Calculated properties

When the aqueous cleavage of the Si-N bond of Si(SiH3)3-NHSiH3 (a cluster model of silicon-rich nitride) by water (microsolvated by 3 additional waters, in pure water, associative channel) is calculated with ωB97M-V/SMD//B3LYP-D4 (remark: this method missed its lab check; the change with temperature is unreliable; ωB97M-V's Si-N barriers are far below those from measured etch rates), the ΔG‡(80 °C, largest rise from reactants or any earlier minimum) is 112.3 kJ mol⁻¹, the log10 k (Eyring, per bond, k in s⁻¹, 80 °C, pure water) is -3.7, the ΔG‡(160 °C, largest rise from reactants or any earlier minimum) is 127.2 kJ mol⁻¹ and the log10 k (Eyring, per bond, k in s⁻¹, 160 °C, pure water) is -2.4. We ran r²SCAN on r²SCAN+rVV10 geometries on a surface O atom (bonded to Ge, and to Mg of the adsorbate; level with the adsorbate-free surface's top heavy atom) beside the adsorbed product of the step O-H* + MgCp2 → O-Mg(C5H5)* + CpH on Ge(100)-(2×1) with one OH and one H coadsorbed on each dimer in a non-alternating arrangement along the row (adsorbate coverage of 0.78 per nm²) (remark: the product may have lower forms) and found that its O Bader charge (ground state) is -1.34 e and its final-state Bader charge of O, including the core-hole charge is -0.80 e. When a regular As-As bond with added H near the interface of Al2O3 on As-terminated In0.5Ga0.5As(001) (interface 2: In0.5Ga0.5As(001)/Al2O3, lower In0.5Ga0.5As face, As termination, 1.2 Å into In0.5Ga0.5As) is calculated with DFT-r2SCAN (remark: one site in one model; one charge is only metastable; the passivant doesn't stay bonded at the defect; includes a wider rearrangement of the stack; the same calculation in HSE06 missed its lab check), the (+2/+1) charge transition level above the VBM of In0.5Ga0.5As is -1.67 eV, the (+1/0) charge transition level above the VBM of In0.5Ga0.5As is 0.62 eV and the (+1/-1) charge transition level above the VBM of In0.5Ga0.5As is 0.36 eV. We ran r²SCAN on HSE06 geometries on a tantalum atom occupying a hafnium lattice site adjacent to a magnesium atom occupying a hafnium lattice site in m-HfO2 (charge 0, spin 1/2, about C1 symmetry, nucleus: O with 2 Hf at 1.99 to 2.06 Å and 1 Mg at 2.01 Å, 2.77 Å from the atom with the most spin) (remark: this charge is never the stable one) and found that its ¹⁷O quadrupolar coupling constant C_Q is 0.96 MHz and its local spin population from Voronoi analysis is 0.041 electrons.